Calculated properties

Al1 Au4 Mg1 Zn2 in R-3m, rhombohedral by DFT (r2SCAN) => elastic constant C11 177 GPa, elastic constant C12 105 GPa, elastic constant C13 81.7 GPa, elastic constant C33 186 GPa, elastic constant C44 18.3 GPa, elastic constant C14 -18.4 GPa
Cu2 O10 Se2 Tl1 in C2/m, monoclinic by DFT (r2SCAN) => elastic constant C11 49.2 GPa, elastic constant C12 16.2 GPa, elastic constant C13 16.3 GPa, elastic constant C22 64.8 GPa, elastic constant C23 15.0 GPa, elastic constant C33 25.8 GPa
Cu1 Ga1 S1 Se1 in I212121, orthorhombic by DFT (r2SCAN) => elastic constant C11 105 GPa, elastic constant C12 62.6 GPa, elastic constant C13 62.1 GPa, elastic constant C22 106 GPa, elastic constant C23 63.1 GPa, elastic constant C33 108 GPa
C16H10O10Zn2 in P-1, triclinic by r²SCAN+rVV10 => elastic constant C24 -3.3 GPa, elastic constant C25 2.7 GPa, elastic constant C26 -10.8 GPa, elastic constant C34 3.8 GPa, elastic constant C35 19.8 GPa, elastic constant C36 4.0 GPa